DFT results

1. 4H-SiC (space group P63mc), Ag on C's site, 4H polytype, hexagonal (h) C site, charge +3, no free-carrier scattering, 1e20 defects/cm³, averaged over directions: PBEsol (partly with r²SCAN force constants) + T-matrix and Boltzmann transport (remark: the same calculation in r2SCAN missed its lab check on dopants that give free carriers; from a small supercell, whose images affect the defect strongly) lattice thermal conductivity at 300 K with defect scattering from the mass difference only 156 W/(m·K)